First-principles data

We ran PBEsol on Pb1 S1 Te2 Zn2 (Imm2, no. 44) and found that its formation energy is -0.33 eV per atom.